Computed values

Crystal & Symmetry & System & Theory & Unit-cell edge length a [Å] & c lattice constant [Å] & Crystallographic density D$_x$ [g/cc] & Mean distance to the closest neighbouring atom [Å] & Shortest bond length from Sn to its first coordination sphere [Å] & Longest Sn bond length in the first coordination shell [Å] \\
\hline
Au2AgIn2Sn & R3m & -2.4% biaxial strain in the (0001) plane & DFT (r2SCAN) & 4.494 & 23.33 & 10.38 & 2.774 & 2.800 & 3.379 \\